the aqueous oxidation of the Ge-Si bond of GeH2-Si on an edge of a ten-atom cage cut from silicon and capped with H, as on a (100) face, with Si elsewhere (a cluster model of SiGe) by H2O2, 3 further explicit waters, etchant at 1 mol/L, multistep oxidation | ωB97M-V/SMD//B3LYP-D4 (remark: this method missed its lab check; the change with temperature is unreliable; ωB97M-V's barriers for Ge and SiGe are far above those from measured etch rates) | Gibbs energy of activation at 80 °C taken as the largest increase from the reactants or any preceding minimum: 143.3 kJ mol⁻¹ | log10 of the pseudo-first-order Eyring rate constant per bond in s⁻¹ at 80 °C and 1 mol/L etchant: -8.3
Si(OH)3-F + H3O⁺(aq) (acid hydrolysis, Si–F cleavage), no explicit water beyond the model, etchant concentration 1 mol·L⁻¹, associative mechanism | ωB97M-V/SMD//B3LYP-D4 (remark: this method missed its lab check; the change with temperature is unreliable; with so few waters the barrier may be far off) | Gibbs energy of activation at 80 °C taken as the largest increase from the reactants or any preceding minimum: 147.4 kJ mol⁻¹ | log10 of the pseudo-first-order Eyring rate constant per bond in s⁻¹ at 80 °C and 1 mol/L etchant: -8.9 | Gibbs energy of activation at 160 °C taken as the largest increase from the reactants or any preceding minimum: 157.9 kJ mol⁻¹ | log10 of the pseudo-first-order Eyring rate constant per bond in s⁻¹ at 160 °C and 1 mol/L etchant: -6.1
aqueous cleavage of the Si-Si bond of SiH(OSiH3)(SiH3)-SiH3 (a cluster model of silicon's native oxide) by OH⁻ with N(CH3)4⁺, extra explicit H2O: 3, etchant: 1 mol/L, preassociated, mechanism: associative | ωB97M-V/SMD//B3LYP-D4 (remark: this method missed its lab check; the change with temperature is unreliable; rough, as its top isn't a saddle) | Gibbs energy of activation at 80 °C taken as the largest increase from the reactants or any preceding minimum: 34.3 kJ mol⁻¹ | per-bond log10 TST rate (rate in s⁻¹) for 1 M preassociated etchant at T = 80 °C: 7.8
cleavage of the Si-O bond in Si(C6H5)(OH)2-OSiH3 by aqueous HF2⁻, a cluster model for low-k dielectrics and silane monolayers, plus 3 explicit H2O, etchant conc. 1 M, proceeding associatively | ωB97M-V/SMD//B3LYP-D4 (remark: this method missed its lab check; the change with temperature is unreliable) | Gibbs energy of activation at 80 °C taken as the largest increase from the reactants or any preceding minimum: 55.1 kJ mol⁻¹ | log10 of the pseudo-first-order Eyring rate constant per bond in s⁻¹ at 80 °C and 1 mol/L etchant: 4.7
splitting of the silicon–chlorine bond of Si(SiH3)3–Cl (a cluster mimicking silicon etched with a halogen) by OH⁻ in water, 1 additional explicit water molecule(s), etchant 1 mol/L, direct mechanism without adduct | ωB97M-V/SMD//B3LYP-D4 (remark: this method missed its lab check; the change with temperature is unreliable; rough, as its top isn't a saddle; with so few waters the barrier may be far off) | Gibbs energy of activation at 80 °C taken as the largest increase from the reactants or any preceding minimum: 36.5 kJ mol⁻¹ | log10 of the pseudo-first-order Eyring rate constant per bond in s⁻¹ at 80 °C and 1 mol/L etchant: 7.5
the aqueous cleavage of the Ta-O bond of TaO(OH)2-OTaO(OH)2 (a cluster model of Ta2O5) by NH3, 3 further explicit waters, etchant at 1 mol/L, a path on which the metal first binds the new group | ωB97M-V/SMD//B3LYP-D4 (remark: this method missed its lab check; the change with temperature is unreliable; the metal has fewer neighbors than in many solids, so may react far more easily than its film; the metal may hold too few waters; ωB97M-V's barriers on metals are below measured ones; forms with a further bridge, which can be much lower, were left out) | effective activation Gibbs energy at 80 °C (maximum rise above the lowest preceding minimum, reactants and off-path minima included): 69.4 kJ mol⁻¹
the aqueous cleavage of the Si-O bond of SiF-O at a corner of the cube Si8O12, whose other corners bear H (a cluster model of SiO2) by F⁻, 3 further explicit waters, etchant at 1 mol/L, associative path | ωB97M-V/SMD//B3LYP-D4 (remark: this method missed its lab check; the change with temperature is unreliable) | Gibbs energy of activation at 80 °C taken as the largest increase from the reactants or any preceding minimum: 77.5 kJ mol⁻¹ | log10 of the pseudo-first-order Eyring rate constant per bond in s⁻¹ at 80 °C and 1 mol/L etchant: 1.4
cleavage of the Si–N bond by H3PO4 in water for the Si(OH)3-N(CH3)SiH3 cluster model of SiCN, plus 3 explicit H2O, etchant conc. 1 M, proceeding associatively | ωB97M-V/SMD//B3LYP-D4 (remark: this method missed its lab check; the change with temperature is unreliable; ωB97M-V's Si-N barriers are far below those from measured etch rates) | Gibbs energy of activation at 80 °C taken as the largest increase from the reactants or any preceding minimum: 44.0 kJ mol⁻¹ | log10 of the pseudo-first-order Eyring rate constant per bond in s⁻¹ at 80 °C and 1 mol/L etchant: 6.4 | Gibbs energy of activation at 160 °C taken as the largest increase from the reactants or any preceding minimum: 62.2 kJ mol⁻¹ | log10 of the pseudo-first-order Eyring rate constant per bond in s⁻¹ at 160 °C and 1 mol/L etchant: 5.5
Si-Si bond-breaking attack of HF2⁻(aq) on the Si(SiH3)F2-SiH3 cluster model of silicon, no explicit water beyond the model, etchant concentration 1 mol·L⁻¹, associative mechanism | ωB97M-V/SMD//B3LYP-D4 (remark: this method missed its lab check; the change with temperature is unreliable; with so few waters the barrier may be far off) | Gibbs energy of activation at 80 °C taken as the largest increase from the reactants or any preceding minimum: 61.3 kJ mol⁻¹ | log10 of the pseudo-first-order Eyring rate constant per bond in s⁻¹ at 80 °C and 1 mol/L etchant: 3.8
Si-O scission by OH⁻ (aqueous, HSQ cluster model SiH3-OSiH3), plus 3 explicit H2O, etchant conc. 1 M, proceeding associatively | ωB97M-V/SMD//B3LYP-D4 (remark: this method missed its lab check; the change with temperature is unreliable) | Gibbs energy of activation at 80 °C taken as the largest increase from the reactants or any preceding minimum: 41.7 kJ mol⁻¹ | log10 of the pseudo-first-order Eyring rate constant per bond in s⁻¹ at 80 °C and 1 mol/L etchant: 6.7
H3O⁺-mediated Si–Ge bond hydrolysis in SiH(GeH3)(OH)–GeH3 (SiGe cluster model) in aqueous solution, direct mechanism with no adduct intermediate, 3 additional explicit waters, etchant concentration 1 mol/L | ωB97M-V/SMD//B3LYP-D4 (remark: this method missed its lab check; the change with temperature is unreliable; probably too high, as the hydronium must stay beside the bond; ωB97M-V's barriers for Ge and SiGe are far above those from measured etch rates) | Gibbs energy of activation at 80 °C taken as the largest increase from the reactants or any preceding minimum: 146.0 kJ mol⁻¹ | log10 of the pseudo-first-order Eyring rate constant per bond in s⁻¹ at 80 °C and 1 mol/L etchant: -8.7 | Gibbs energy of activation at 160 °C taken as the largest increase from the reactants or any preceding minimum: 163.5 kJ mol⁻¹ | log10 of the pseudo-first-order Eyring rate constant per bond in s⁻¹ at 160 °C and 1 mol/L etchant: -6.8
HF2⁻-mediated aqueous cleavage, with NH4⁺, of the Si-Si bond of SiH2-Si on a cage edge, in a ten-atom silicon cluster model capped with H mimicking a (100) face, extra explicit H2O: 3, etchant: 1 mol/L, preassociated, mechanism: associative | ωB97M-V/SMD//B3LYP-D4 (remark: this method missed its lab check; the change with temperature is unreliable; rough, as its top isn't a saddle; B3LYP-D4 and ωB97M-V disagree, so the saddle may be misplaced) | Gibbs energy of activation at 80 °C taken as the largest increase from the reactants or any preceding minimum: 110.2 kJ mol⁻¹ | per-bond log10 TST rate (rate in s⁻¹) for 1 M preassociated etchant at T = 80 °C: -3.4